Simulation summary

Calculations on an adsorbed cobalt cluster of 6 atoms on the clean Ta-terminated θ-TaN(0001) surface (lowest flat-lying form) with PBEsol yield a r_min(Co-Co) within the cluster of 2.48 angstrom, a shortest adsorbate–Ta(surface) distance of 2.39 angstrom, a Q_Bader of the cluster of -2.61 e, a Hirshfeld-partitioned net spin moment on the supported cluster of 5.7 Bohr magnetons and a cluster adhesion energy referenced to the unrelaxed gas-phase cluster in its supported shape (positive means bound) of 19.91 eV. With r²SCAN+rVV10, we obtain for a 5-atom Co cluster on TiN(111) terminated by a complete O layer at the positions of the next N layer (lowest flat-lying form) (remark: an idealized termination) a r_min(Co-Co) within the cluster of 2.17 angstrom, a shortest adsorbate–O(surface) distance of 1.88 angstrom, a Q_Bader of the cluster of 1.95 e, a Hirshfeld-partitioned net spin moment on the supported cluster of 11.4 Bohr magnetons and a cluster adhesion energy referenced to the unrelaxed gas-phase cluster in its supported shape (positive means bound) of 5.35 eV. With r²SCAN+rVV10, we obtain for a 3-atom Co cluster on monolayer h-BN (lowest heaped or upright form) a r_min(Co-Co) within the cluster of 2.25 angstrom, a shortest adsorbate–B(surface) distance of 2.27 angstrom, a Q_Bader of the cluster of 0.12 e, a Hirshfeld-partitioned net spin moment on the supported cluster of 6.9 Bohr magnetons and a cluster adhesion energy referenced to the unrelaxed gas-phase cluster in its supported shape (positive means bound) of 1.16 eV. With r²SCAN+rVV10, we obtain for 5-atom Co cluster on the Pt(111) surface (lowest heaped or upright form) a r_min(Co-Co) within the cluster of 2.19 angstrom, a shortest adsorbate–Pt(surface) distance of 2.48 angstrom, a Q_Bader of the cluster of 1.63 e, a Hirshfeld-partitioned net spin moment on the supported cluster of 11.1 Bohr magnetons and a cluster adhesion energy referenced to the unrelaxed gas-phase cluster in its supported shape (positive means bound) of 11.08 eV.